Within HSE06+D3(BJ), C9H5F3MoO3 in No. 1 (at 8 GPa) is found to have a calculated E_g^dir of 4.260 eV.
Within DFT (LDA), Ni6CrY in No. 123 is found to have a heat of formation of -0.10 eV per atom.
AgMo in No. 166 was studied in N12, where its atomic volume equals 16.1 A^3/atom.
Pt5S8Se2 in P-3m1 (+2% uniaxial strain along [1-100]) was studied in HSE06+D3, where its mean lateral strain ε_lat equals -1.178 %.